Simulation summary

When C on B's site next to a vacancy of N in h-BN (space group P63/mmc) (at the measured lattice, charge -1, spin 1/2, about C1 symmetry, nucleus: B with 3 N at 1.46 to 1.56 Å, 3.03 Å from the atom with the most spin) is calculated with HSE (remark: this charge is never the stable one; in a test radical the isotropic part was over 25% off the all-electron value), the smallest-magnitude principal value of the ¹¹B hyperfine tensor is 0.59 MHz, the ¹¹B principal hyperfine component A2 (intermediate in magnitude) is -1.33 MHz, the largest-magnitude principal value of the ¹¹B hyperfine tensor is -3.11 MHz and the core-polarization contribution to the ¹¹B isotropic hyperfine coupling constant is -1.53 MHz.